C in Fd-3m, no. 227, Si_C-Be_C pair, most favourable atomic arrangement for each defect charge
functional: r²SCAN
lowest principal value of the force dipole tensor at defect charge q = -1, Fermi level at the top of the valence band (positive when it dilates the crystal): 19.1 eV
elastic dipole tensor, middle principal component, q = -1, EF at VBM, positive if the defect expands the lattice: 39.2 eV
largest elastic dipole eigenvalue at charge -1, Fermi energy at the valence-band maximum (positive if the lattice expands): 39.2 eV